* ordered AgZn<sub>2</sub>Al<sub>0.5</sub>Ga<sub>0.5</sub>Se<sub>4</sub> (space group Amm2, orthorhombic): HSE average distance between Ga and its 4 nearest neighbours 2.416 Å
* Hg2AlGa3Se4Te4 (space group C2): HSE average distance between Ga and its 4 nearest neighbours 2.532 Å, average distance between Al and its 4 nearest neighbours 2.518 Å
* GaAlBSb3 (space group Cm): r²SCAN average distance between Ga and its 4 nearest neighbours 2.606 Å
* Ga<sub>3</sub>Al<sub>2</sub>BAs<sub>6</sub> (space group Cm, monoclinic): HSE average distance between Ga and its 4 nearest neighbours 2.443 Å